Task: estimate the LDA result for In2AlGaSe4 [Cm].
Answer: mean electron mass 0.28 electron masses

Task: estimate the HSE06+D3(BJ) result for AlInGa2O6 [No. 8].
Answer: mean electron mass 0.29 electron masses

Task: estimate the mBJ result for Na2AgP [Cmcm].
Answer: mean electron mass 0.39 electron masses

Q: What does LDA give for CsRbCa2P2 [No. 99]?
A: The mean electron mass is 0.36 electron masses.

Task: estimate the HSE result for CdB2SiO6 [No. 148].
Answer: mean electron mass 0.57 electron masses

Task: estimate the HSE result for LiMnBr4 [No. 82] (remark: doubtful).
Answer: mean electron mass 3.57 electron masses

Task: estimate the GGA-PBEsol result for SbTaO4 [No. 30] (remark: doubtful).
Answer: mean electron mass 2.08 electron masses

Task: estimate the PBEsol+U result for silver zinc phosphate [No. 82].
Answer: mean electron mass 0.41 electron masses

Q: What does r²SCAN give for Mg2CdZnSe4 [Pmm2]?
A: The mean electron mass is 0.17 electron masses.

Task: estimate the HSE result for SrCaAuP [F-43m].
Answer: mean electron mass 0.16 electron masses

Q: What does LDA give for MgCdZn2S3Se [No. 8]?
A: The mean electron mass is 0.16 electron masses.

Q: What does GGA-PBEsol give for CsRbHfCl6 [No. 216]?
A: The mean electron mass is 1.75 electron masses.